near-interfacial O_i defect in an a-HfO2/a-InGa3Zn2O8 stack, 6.3 Å into the amorphous InGa3Zn2O8 from interface 1, bonded to 1 Ga + 1 O at charge +1, bonded to 1 Ga + 1 In + 2 Zn at charge -2 by TASK (remark: one site in one model; a metastable level in HSE06; the glass itself may hold the carrier; includes a wider rearrangement of the stack; the defect moves or rebonds away from this site; not converged with the cell's size; its depth differs with its charge; the same calculation in HSE06 missed its lab check) -> ε(-1/-2) − E_VBM, a-InGa3Zn2O8 0.56 eV
substitutional N on an O site near the amorphous Al2O3/amorphous InGa3Zn2O8 interface, z = 0.2 Å into amorphous InGa3Zn2O8, with z = 0 at interface 1 by TASK (remark: one site in one model; a nearby site is lower; a lower state of another sort isn't counted; includes a wider rearrangement of the stack; the same calculation in HSE06 missed its lab check) -> ε(+3/+2) − E_VBM, a-InGa3Zn2O8 1.37 eV